Calculated properties

Crystal  Symmetry  System  Functional  Remark  Result
ZrWSi  P-62m  -  DFT (LDA)  doubtful  density of states within about 0.4 eV of the Fermi level 0.829 states/eV per atom
Ga3AlO6  R3  Ge substituting for Al, 1 in 4  DFT-PBE  -  lattice constant a 5.040 Å; lattice constant c 13.60 Å; mean distance from the doped site to its 6 nearest neighbours 1.984 Å; change in volume per atom 2.264 %
zirconium titanium carbide (Zr3TiC4)  Pm-3m  B(C) (next to 6 Zr), 1/16 substitution  DFT-PBEsol  -  substitution energy 1.3 eV
gallium aluminum indium nitride (Ga3AlIn2N6)  P31m  -  HSE06@PBE  -  calculated band gap 2.4 eV
Bi2O2S (bismuth oxysulfide)  I4/mmm  (101) facet, film thickness 7.3 Å  PBE+D3(BJ)  -  ionization energy 4.9 eV
In6PSb5  P-3m1  (10-10) facet, film thickness 3.7 Å  DFT-PBEsol  doubtful  density of states within about 0.2 eV of the Fermi level 0.610 states/eV per atom
cubic lanthana  -  Ti(La) (site 2 of 2), 1/16 substitution  DFT-PBE  -  net spin moment of the cell 1 μB; largest spin moment on one atom 0.771 μB
ZrTaB2  R-3m  Cl substituting for B, 12.5% Cl  DFT-PBE  -  density of states within about 0.4 eV of the Fermi level 0.318 states/eV per atom
η2-AlCu  -  (010) facet, film thickness 4.0 Å  DFT (LDA)  -  work function 4.8 eV
potassium sodium indium telluride (K3NaIn4Te8)  P422  -  PBEsol+D3(BJ)  -  calculated band gap 0.9 eV
zincblende gallium bismuthide  F-43m  (110) facet, film thickness 6.7 Å  DFT-PBEsol  -  mean distance to the nearest neighbour 2.736 Å; distance between the film's outermost nuclei 5.006 Å; shortest distance between two atoms 2.732 Å
W2Mo intermetallic  Fmmm  (010) facet, film thickness 8.9 Å  DFT-PBEsol  -  mean distance to the nearest neighbour 2.662 Å; distance between the film's outermost nuclei 6.533 Å; shortest distance between two atoms 2.655 Å
NiCo2S4 (nickel cobalt sulfide)  I4_1/amd  -  DFT-PBEsol  -  density of states within about 0.4 eV of the Fermi level 0.519 states/eV per atom
Al2CS  P3m1  (11-20) surface, 3.5 Å film  HSE06@PBE  -  calculated smallest direct gap 3.064 eV
TiNbRu2 intermetallic  P4/mmm  -  revPBE  doubtful: it includes the strain energy of another functional's geometry  energy of formation -0.4 eV/atom
TiGeO4  Cmmm  (010) surface, 16.3 Å film  MACE-MPA-0 (machine-learned potential)  -  surface energy 0.8 J/m2